Computed values

Q: What does rev-vdW-DF2 give for MoCl4* dissociation to MoCl3* + Cl* on NH/Mo(321) with 12.6 NH species/nm² (1.11 nm² cell)?
A: The length of the breaking Mo-Cl bond in the transition state is 3.24 Å, the abs(ν_imag) at the TS, rigid slab is 44 cm^-1, the transition-state net Bader charge of the adsorbate is -1.13 e and the ZPVE correction to the forward barrier height is -0.01 eV.